* NbPd2 (space group I4/mmm): HSE06 hybrid DFT softest optical mode frequency at q = 0 (negative if unstable) 142.5 1/cm
* Cu2FeI4 (space group I-42m): HSE06 hybrid DFT formation energy per atom -0.56 eV atom⁻¹
* CaAg2P (space group Cm): PET-OMat-S (machine-learned potential) (remark: without LO-TO splitting) highest phonon wavenumber at q = 0 (without LO–TO splitting) 320 1/cm
* YFe2Ga2C (space group P4/mmm), +3% biaxial (001) strain at constant perpendicular cell length: SOGGA density of states within about 0.2 eV of the Fermi energy 0.792 states/eV per atom, energy difference ΔE with respect to the unstrained lattice 32.74 meV atom⁻¹, average in-plane stress (tensile positive) 12.23 GPa
* SrBi2Al2O7 (space group R32): DD-r2SCANH theoretical band gap E_g 5.87 eV
* ordered Zr0.5Hf0.5SeTe (space group P2/m): r2SCAN+D3(BJ) average volume per atom 28.3 Å³/atom
* CrAl (space group Pm-3m): DFT (PBEsol) (remark: not the ground state; without LO-TO splitting) highest phonon wavenumber at q = 0 (without LO–TO splitting) 332 1/cm
* Cu2SnCl6 (space group R3): r2SCAN+D3(BJ) lattice parameter along the a axis 6.354 angstrom, unit cell dimension c 17.66 angstrom, mass density 3.700 g/cm3, mean nearest-neighbour distance 2.249 angstrom
* Tl2Li3I5 (space group C2/m): HSE06 hybrid DFT average volume per atom 35.0 Å³/atom
* AlN (space group F-43m), +3% uniaxial strain along [001]: MEAM (force field) energy difference ΔE with respect to the unstrained lattice 3.387 meV atom⁻¹, longitudinal stress in uniaxial tension (+) or compression (−) 3.681 GPa
* MgAl2Se4 (space group R-3m), on the lattice of MgAl2S4: TASK theoretical E_g^dir 3.294 eV
* IrTiCu6 (space group P4/mmm): HSE06 hybrid DFT theoretical band gap E_g 0.00 eV
* MgTlInZnF6 (space group F-43m): DFT-LDA average volume per atom 13.2 Å³/atom
* Pb4HgSe2Te3 (space group R3m): HSE06 hybrid DFT average volume per atom 31.7 Å³/atom
* ordered Mg0.5Zn0.5NaF3 (space group Fm-3m): r2SCAN meta-GGA CBM effective mass 0.54 m₀
* MgNi3Ag2 (space group P-3m1), using the MgPd3Ag2 cell parameters: DFT (PBEsol) density of states within about 0.2 eV of the Fermi energy 0.829 states/eV per atom